Calculated properties

transition-state theory on CCSD(T)//PBE0-D3(BJ) with Lindemann falloff predicts that the gas-phase reaction Al(acac)(CH3)2 → Al(CH3C(O)CHC(CH2)O)(CH3) + CH4 (acac: acetylacetonate) (remark: the same calculation in ωB97M-V missed its lab check on main-group rates) has a log10 of the rate constant in s⁻¹ (300 °C, in 100 Pa of N2) of -8.1.

r²SCAN-D4//ωB97X-D3(BJ) gives gaseous TiF3 (name: titanium trifluoride) (remark: not checked against measurements) an adiabatic ionization energy of 9.05 eV, a vertical electron affinity of 0.75 eV, an adiabatic electron affinity of 0.86 eV and an anion vertical detachment energy of 1.09 eV.

r²SCAN+rVV10//rev-vdW-DF2 gives cyclo[C(CH(CH3)2)CH2CH2CH(CH3)CH2CH2] adsorbed on Ru(10-11) (remark: the same calculation in rev-vdW-DF2 missed its lab check) a formation energy (against CH4(g) and H2(g)) of 6.30 eV.

HSE06 on r²SCAN geometries predicts that an O atom (bonded to 1 In, 1 Ga and 2 Zn; 3.04 Å from the defect) at an O vacancy holding one H (charge -1; as H on metal; the missing O was bonded to 1 Ga and 3 Zn; nearest metals Ga at 1.6 Å, Zn at 1.6 Å, Ga at 2.0 Å, Ga at 3.2 Å and Ga at 3.3 Å) in amorphous InGaZnO_x (In/Ga/Zn molar ratio 1/3/2) (remark: such values missed their lab check; a learned potential made the glass; it may ionize in a larger cell; metals trap two of the electrons, and in HSE06 such forms are almost never as stable as charge +1) has a quadrupole coupling C_Q of ¹⁷O of -3.00 MHz.

r2SCAN predicts that interstitial C in monoclinic HfO2 (P21/c) (charge +4, C1 symmetry, local vibrational mode: the 4th highest of 4, mostly of atoms other than the defect's C) (remark: its lab check passed, but had no case like this; the structure may be metastable in r2SCAN) has an isotope shift of the harmonic wavenumber (¹³C in place of ¹²C at the defect's C) of -1.5 cm-1.

r²SCAN with semicore states predicts that an O atom (bonded to 1 In and 2 Ga at 1.81 to 2.20 Å) in a-InGaZnO4 (low density, 5.24 g/cc) (non-defective cell, melt-quench realization 3) (remark: such values missed their lab check; a learned potential made the glass; the sign means little, as η is near 1) has a quadrupole coupling C_Q of ¹⁷O of 4.74 MHz.

transition-state theory on rev-vdW-DF2//r²SCAN+rVV10 gives (diisopropylamino)silane adsorbed on a full inhibitor layer of butanethiol (bound by BuSH → C4H9S* + ½ H2; 6.1 per nm²) on bare Cu(111) (1.48 nm² cell, gas at 10 Pa) (remark: not checked against measurements; with estimated vibrations) a log10 of the equilibrium fractional coverage by the intact molecule, ignoring reactions (250 °C) of -11.1.

transition-state theory on r²SCAN+rVV10 gives the reaction AlMe2(OiPr) → C5H12AlO* + H* (by C-H scission; AlMe2(OiPr) = isopropoxodimethylaluminium) on bare Co(0001) surface (0.84 nm² surface unit cell, gas-phase pressure of 10 Pa) (remark: this method missed its lab check on sticking probabilities; with estimated vibrations) a Arrhenius activation energy of the reaction from the adsorbed state (250 °C) of 0.24 eV, a log10 of the prefactor of the reaction from the adsorbed state in s⁻¹ (250 °C) of 12.1, a log10 of the rate constant of the reaction from the adsorbed state in s⁻¹ (250 °C) of 9.8, a log10 of the reverse rate constant in s⁻¹ (250 °C) of 2.7 and a log10 of the reaction probability per collision (250 °C) of 0.0.

RPBE-D3//r²SCAN+rVV10 predicts that SiH(NMe2)3 adsorbed on Si(111), with one CH3 on each top Si atom (coverage 0.87 per nm², intact) (remark: not checked against measurements) has an adsorption energy (negative if bound) of -0.46 eV.

PBE0-D3(BJ) predicts that the gas-phase reaction SnCl3(acac) → SnCl2(acac) + Cl (acac: acetylacetonato) has a bond dissociation enthalpy at 298 K of 336.5 kJ/mol and a reaction entropy at 298 K and 1 bar of 143 J/(mol K).

r²SCAN+rVV10 predicts that ZrO2 (polar orthorhombic, Pca2_1) co-doped with Gd on 12.5% and Ti on 6.25% of cation sites, with charge-compensating vacancies on 3.12% of the O sublattice (zero stress, single Zr26Gd4Ti2O62 SQS, single domain, axis 1 ∥ long axis, axis 3 ∥ P (fluorite reference)) (remark: not checked against measurements; the polar phase is strongly distorted) has a piezoelectric constant d33 of -1.2 pm/V, a piezoelectric constant d31 of -0.9 pm/V, a piezoelectric constant d32 of -0.9 pm/V, a piezoelectric constant d15 of 0.7 pm/V, a piezoelectric constant d24 of 11.0 pm/V and a piezoelectric constant d33,f of a clamped film (along c) of -1.82 pm/V.

r²SCAN+rVV10 predicts that the reaction Si2H6(g) → Si2H5* + H* (dissociative adsorption) at the two atoms of one dimer (bare Si and bare Si) on clean Si(001)-2×1, with one Ge atom in the nearest like top site that isn't bonded to the site (2.36 nm² cell) has a length of the new Si-Si bond in the product of 2.34 Å and a length of the new H-Si bond in the product of 1.49 Å.

detailed balance with unit sticking on optB88-vdW//rev-vdW-DF2 gives Si-terminated NiSi2(111) slab with adsorbed cyclo[CH(CH2CH3)CH2CH2CH2CH2] (remark: the same calculation in rev-vdW-DF2 missed its lab check on binding energies) a log10 of the desorption rate constant in s⁻¹ (200 °C) of 10.1, a log10 of the desorption rate constant in s⁻¹ (300 °C) of 11.2 and a log10 of the desorption rate constant in s⁻¹ (400 °C) of 11.9.

B3LYP-D4/C-PCM with no outer waters gives [CrO2F4]²⁻(aq) (singlet state, octahedral geometry) a shortest bond length from Cr to F of 1.863 Å, a longest bond length from Cr to F of 1.992 Å and a bond length from Cr to oxo of 1.584 Å.

r²SCAN+rVV10//rev-vdW-DF2 predicts that H2 on Mo(321) with 10.8 preadsorbed F atoms per nm² (cell cross-section 1.11 nm^2) (remark: a rough estimate, and no saddle) has an energy to press the molecule through the layer, relative to the gas of 0.34 eV.

B2GP-PLYP-D3(BJ)//ωB97X-D3(BJ) gives the Si(NCO)⁺ + NCO⁻ channel in the electron-impact ion-pair dissociation of gas-phase Si(NCO)2 (remark: not checked against measurements) a thermochemical threshold energy at 0 K of 8.10 eV.